{"formula": "Co", "sg": "P63/mmc", "case": "cleavage through a sheet of Re on Co sites in the (0001) plane, 4.78 Re per nm² or 1 per 4 primitive cells of the plane, neutral cell, cut between atomic planes 1.98 Å apart", "xc": "r²SCAN+rVV10 on rescaled PBEsol geometries", "remark": "not checked against measurements", "change in rigid work of separation per Re atom relative to the pure crystal [eV]": 0.28, "critical cleavage stress σc for rigid separation, estimated at the PBEsol peak-stress opening [GPa]": 37.5, "peak traction change Δσ_max/σ_max,0 relative to the pure crystal (estimated at the PBEsol peak opening) [%]": 1.8}
{"formula": "IGZO (InGaZnO4)", "sg": "P2/m, No. 10", "case": "Zn_Ga-Zn_Ga complex, Ga and Zn ordered in rows, charge -1, spin 1/2, about Cs symmetry, nucleus: Zn with 4 O at 1.94 to 2.00 Å, 2.46 Å from the atom with the most spin", "xc": "HSE06", "eQV_zz/h (⁶⁷Zn) [MHz]": 11.4, "quadrupolar asymmetry parameter ηQ": 0.18, "atomic spin population (Voronoi partitioning) [electrons]": 0.015, "s-projected spin magnetization within the atom's PAW sphere [electrons]": -0.006, "PAW-sphere p spin population of the atom [electrons]": -0.006, "d-orbital spin population in the atom's PAW sphere [electrons]": 0.027}
{"formula": "thermal ALD of Mo on Mo(110) from Mo(CH2CHCHCH2)3, then O3", "case": "doses: 10 Pa for 2 s then 100 Pa for 10 s, with 5 s purges", "xc": "a mean-field microkinetic model on rev-vdW-DF2 (worse than guessing on published processes)", "remark": "this model missed its lab check; depends on steps whose barriers are unknown; the precursor already loosens a ligand as it lands; the model has no sink for the precursor's carbon, so any that stays limits growth; saturation is unsure, as dense layers rebuild the surface; self-limited growth", "net Mo deposition per ALD cycle at 400 °C [atoms/nm²]": 1.7}
{"formula": "gas-phase reaction GaH2(NEtMe) → GaH2(NHMe) + C2H4", "xc": "PBE0-D3(BJ)", "remark": "not checked against measurements", "reaction enthalpy at 298 K [kJ mol⁻¹]": 91.0, "reaction entropy ΔSr (298 K, 1 bar) [J/(mol K)]": 158}
{"formula": "SiO2(101) (α-cristobalite, single SiOH: 4.9 nm⁻²)", "case": "surface O atom (bonded to Si, and to Hf of the adsorbate; 0.2 Å above the adsorbate-free surface's top heavy atom) beside the adsorbed product of the step O-H* + Hf(MeCp)2Me(OMe) → O-Hf(MeCp)2Me* + MeOH, coverage 0.61 × 10¹⁴ cm⁻²", "xc": "PBEsol ΔSCF on r²SCAN+rVV10 geometries", "remark": "its lab check passed, but had no case like this; the product may have lower forms", "BE(O 1s) relative to E_vac of the surface prior to adsorption (single-line experimental calibration) [eV]": 536.52, "O 1s core-level shift with respect to the substrate line [eV]": -1.42}
{"formula": "polar Pca2₁ phase of ZrO2 with 3.12 cat.% Ca and compensating vacancies on 1.56% of O sites", "case": "(001)-oriented film at +2% epitaxial strain, biaxial, one Zr31CaO63 special quasirandom structure, uniform switching through the Pbcm phase, oxygen ions passing through the cation planes", "xc": "HSE06 on r²SCAN+rVV10 geometries", "computed VBM–CBM gap (at the transition state) [eV]": 4.48}
{"formula": "organosilicate glass (SiCOH) with one methyl group to each Si (modelled as Si22C22O33H66)", "case": "reaction Si-O + H2 → Si-H + H-O of one molecule with one Si-O bond, at one 1.63 Å bond picked for a low product, with the attacked Si bonded to 3 O and 1 C, and the leaving O to 2 Si at an angle of 135° to the bond, before the molecule comes", "xc": "r²SCAN+rVV10", "remark": "the glass is a bond-switching model", "Bader charge on the attacked Si atom [e]": 3.15, "Bader effective charge of the departing O atom [e]": -1.64}
{"formula": "silicon (Si)", "case": "Se_Si-As_Si complex, spin magnetic moments of 0 and 1 μB in charge states +1 and 0, respectively", "xc": "DD-r²SCAN", "remark": "such values missed their lab check", "reorganisation energy λ for q = +1, starting at the q = 0 equilibrium geometry [eV]": 0.04, "electron–phonon coupling strength (Huang–Rhys factor) in charge state +1, from the geometry of charge state 0": 1.2, "ħΩ (charge +1, +1/0 configuration coordinate) [meV]": 32, "reorganisation energy λ for q = 0, starting at the q = +1 equilibrium geometry [eV]": 0.03, "electron–phonon coupling strength (Huang–Rhys factor) in charge state 0, from the geometry of charge state +1": 1.1, "ħΩ (charge 0, +1/0 configuration coordinate) [meV]": 30}
{"formula": "transition state of the gas-phase oxidative addition Ru(cymene) + NH3 → RuH(cymene)(NH2)", "case": "triplet path; cymene: p-cymene", "xc": "ωB97X-D3(BJ)", "absolute value of the imaginary frequency [cm^-1]": 1213, "Hirshfeld group charge Q of the atoms originating from the first reactant [e]": 0.09, "net unpaired spin population on the atoms from the first reactant": 1.59}
{"formula": "SiO2 on Si(001) (model 2)", "case": "Si dangling bond (backed by three Si, a model of the Pb1 centre) near the interface, 1.1 Å into the Si from interface 2, total charge -1, reaction: Si-H + H in a bond of the channel → bare Si + H2", "xc": "HSE06", "remark": "one path at one site in one model; the bonds that change differ from those named; this method missed its lab check", "ΔE‡ (forward) [eV]": 0.68, "barrier height for the reverse reaction [eV]": 0.70, "energy difference between final and initial states, E_f − Ei [eV]": -0.02}
{"formula": "a parallel bilayer of WSi2N4 on MoSi2N4 midway between AbBcBbA BcCaCcB and AbBcBbA CaAbAaC stacking", "case": "sites lettered from the bottom, anions in capitals, strained to a common lattice", "xc": "optB86b-vdW", "remark": "not checked against measurements; sensitive to the choice of valence shells", "energy relative to AbBcBbA BcCaCcB stacking [meV per unit cell]": 11.67, "spacing of the atomic planes bounding the van der Waals gap [Å]": 3.070}
{"formula": "gaseous TaCl3", "case": "name: tantalum trichloride", "xc": "binary-encounter-Bethe (BEB) theory on Hartree-Fock orbitals with an ωB97M-V threshold", "remark": "not checked against measurements; Hartree-Fock's electronic state may differ from DFT's; a ground state's spin is unsure; spin-contaminated", "electron-impact ionization rate constant (Maxwellian EEDF, Te = 2 eV) [m³/s]": 5.8e-16, "electron-impact ionization rate constant (Maxwellian EEDF, Te = 3 eV) [m³/s]": 3.7e-15, "electron-impact ionization rate constant (Maxwellian EEDF, Te = 5 eV) [m³/s]": 2.1e-14, "electron-impact ionization rate constant (Maxwellian EEDF, Te = 10 eV) [m³/s]": 1e-13}